DFT results

Calculations on pseudomorphic Ta on Al(100) with r²SCAN+rVV10 yield a biaxial misfit strain (positive if stretched) (against its own bcc (100)) of -14.4 % and a biaxial misfit strain (positive if stretched) (against fcc (100) at the same volume per atom) of -3.9 %.

Calculations on a pseudomorphic Pd overlayer on clean ZrN(100) with r²SCAN+rVV10 yield a biaxial misfit strain (positive if stretched) (against its own fcc (100)) of 17.7 % and a biaxial misfit strain (positive if stretched) (against bcc (100) at the same volume per atom) of 4.8 %.

Calculations on pseudomorphic Nb/Ir(110) with r²SCAN+rVV10 yield a biaxial misfit strain (positive if stretched) (against fcc (110) at the same volume per atom) of -7.6 %.

Calculations on pseudomorphic Ni/Au(110) with r²SCAN+rVV10 yield a biaxial misfit strain (positive if stretched) (against its own fcc (110)) of 18.3 %.

With r²SCAN+rVV10, we obtain for pseudomorphic Pt/W(100) a biaxial misfit strain (positive if stretched) (against its own fcc (100)) of 13.9 % and a biaxial misfit strain (positive if stretched) (against bcc (100) at the same volume per atom) of 1.5 %.

With r²SCAN+rVV10, we obtain for pseudomorphic Cu on Ti(0001) a biaxial misfit strain (positive if stretched) (against its own fcc (111)) of 16.3 %.

Calculations on pseudomorphic Co on graphene with r²SCAN+rVV10 yield a biaxial misfit strain (positive if stretched) (against its own hcp (0001)) of -0.4 %.

With r²SCAN+rVV10, we obtain for pseudomorphic Re/Au(111) a biaxial misfit strain (positive if stretched) (against its own hcp (0001)) of 5.4 %.

Calculations on pseudomorphic Zn on Ag(100) with r²SCAN+rVV10 yield a biaxial misfit strain (positive if stretched) (against bcc (100) at the same volume per atom) of -5.6 %.

With r²SCAN+rVV10, we obtain for pseudomorphic Ta/V(100) a biaxial misfit strain (positive if stretched) (against its own bcc (100)) of -9.7 % and a biaxial misfit strain (positive if stretched) (against fcc (100) at the same volume per atom) of 1.4 %.

Calculations on a pseudomorphically strained Ru thin film on an adsorbate-free Ti-terminated TiN(111) substrate with r²SCAN+rVV10 yield a biaxial misfit strain (positive if stretched) (against its own hcp (0001)) of 10.8 %.

Calculations on pseudomorphic Ni/Ir(100) with r²SCAN+rVV10 yield a biaxial misfit strain (positive if stretched) (against its own fcc (100)) of 10.6 % and a biaxial misfit strain (positive if stretched) (against bcc (100) at the same volume per atom) of -1.5 %.